DFT results

* Nb3WO8 (P2/m): PET-MAD-S 1.6 (machine-learned potential) Hill-averaged shear modulus G_H 81.22 GPa, isotropic Young's modulus in the Voigt–Reuss–Hill (VRH) scheme 218.4 GPa
* BaPbZr2O6 (P4/mmm): PBEsol bulk modulus B_0 166 GPa
* NaS (disodium disulfide) (Pm-3m): LDA (remark: doubtful: it includes the strain energy of another functional's geometry) energy relative to the P63/mmc phase 330.5 meV atom⁻¹
* CuFeOTe (P4/nmm), +2.4% biaxial strain in the (001) plane, other dimensions held: rev-vdW-DF2 nearest-neighbor distance averaged over all atoms 2.310 angstrom, shortest bond length from Cu to its first coordination sphere 2.627 angstrom, maximum first-shell bond length around copper 2.809 angstrom